DFT results

Task: estimate the transition-state theory on r2SCAN+rVV10 (no better than guessing on published processes) result for the initial uptake of MoO2Cl2 after the inhibitor ethanol (100 Pa; a layer with a one-molecule gap in each cell wherever it stays) on bare Mo(110) surface against a hydroxylated ZrO2(-111) surface of the monoclinic phase, with 4.5 bridging OH per nm² (precursor partial pressure 10 Pa) (remark: this method missed its lab check on sticking probabilities; first steps on ideal surfaces, not a film's selectivity; this approach missed its lab check on selectivity; uptake on Mo(110) is rough).
Answer: log10 of the uptake rate on Mo(110) over that on ZrO2 (250 °C) 0.0